Simulation summary

| Formula | Case | Theory | Remark | Result |
|---|---|---|---|---|
| SiO<sub>2</sub> over Si<sub>3</sub>N<sub>4</sub> | interstitial O (charge 0; 0.5 Å into the amorphous Si3N4 from the interface; nearest its centre are O at 0.0 Å, Si at 1.6 Å and Si at 1.6 Å) in a stack | PBEsol on HSE06 geometries | atoms' shifts narrowly missed their lab check; one small model of the interface | initial-state Si 2p binding-energy shift caused by the defect (one atom 1.6 Å from the defect's centre, the lower in value of 2 sorts there) -0.15 eV; initial-state Si 2p binding-energy shift caused by the defect (one atom 1.6 Å from the defect's centre, the higher in value of 2 sorts there) -0.05 eV; initial-state O 1s binding-energy shift caused by the defect (one atom 2.5 Å from the defect's centre) -0.36 eV; initial-state O 1s binding-energy shift caused by the defect (one atom 2.6 Å from the defect's centre) -0.07 eV; initial-state N 1s binding-energy shift caused by the defect (one atom 2.6 Å from the defect's centre) 0.74 eV; initial-state N 1s binding-energy shift caused by the defect (one atom 2.7 Å from the defect's centre) -0.32 eV |
| amorphous HfO2 and amorphous SiO2 between TiN(001) electrodes with 1.7 more O per nm² | O vacancy (2.0 Å into the amorphous SiO2 from the electrode's outer plane; nearest its centre are Si at 1.1 Å, Ti at 1.9 Å and O at 2.2 Å) in a stack | PBEsol on r²SCAN geometries | atoms' shifts narrowly missed their lab check; one small model of the interface; the stack has a lower, rebuilt form | initial-state Si 2p binding-energy shift caused by the defect (one atom 1.1 Å from the defect's centre) -0.72 eV; initial-state Ti 2p binding-energy shift caused by the defect (one atom 1.9 Å from the defect's centre) -0.36 eV; initial-state O 1s binding-energy shift caused by the defect (one atom 2.2 Å from the defect's centre) -0.50 eV; initial-state O 1s binding-energy shift caused by the defect (mean over 2 atoms 2.4 Å from the defect's centre) -0.48 eV; initial-state N 1s binding-energy shift caused by the defect (one atom 2.8 Å from the defect's centre) 0.08 eV; initial-state N 1s binding-energy shift caused by the defect (one atom 2.9 Å from the defect's centre) 0.10 eV |